We ran GGA-PBEsol on TiRhAg$_{2}$ (I4/mmm) (at 3 GPa) and found that its calculated band gap is 0.00 eV.
When AgLiHgSiTe$_{4}$ (I$\bar{4}$) is calculated with Hartree-Fock+SOC, the volume is 34.3 Å³ per atom.
We ran TASK on ScYAl2N4 (P2/m) and found that its hole mass (harmonic mean over directions) is 0.482 m_e.
When Sc$_{2}$SbBi (P6$_{3}$/mmc) (+0.5% biaxial strain in the (0001) plane) is calculated with GGA-PBEsol (remark: without LO-TO splitting), the highest zone-center phonon frequency is 245 cm⁻¹.
When Rb$_{2}$H$_{2}$Te (C2/c) (+1.6% biaxial strain in the (100) plane, other dimensions held) is calculated with mBEEF, the energy relative to the unstrained cell is 1.235 meV/atom and the mean in-plane stress, positive in tension is 0.417 GPa.
When NaZnAsO$_{4}$ (I$\bar{4}$) (+2% uniaxial strain along [100]) is calculated with HSE06 hybrid DFT, the calculated smallest direct gap is 5.149 eV.
We ran HSE06 hybrid DFT on Ga$_{2}$Al$_{2}$AsSb$_{3}$ (P3m1) (-1% biaxial strain in the (11-20) plane) and found that its energy relative to the unstrained cell is 2.173 meV/atom and its mean in-plane stress, positive in tension is -1.268 GPa.
When laurite (RuS$_{2}$) (at 9 GPa) is calculated with DFT-LDA, the calculated band gap is 0.43 eV. As measured, RuS2 (laurite, Pa-3) at ambient pressure has a band gap of 1.4 eV (approximate value).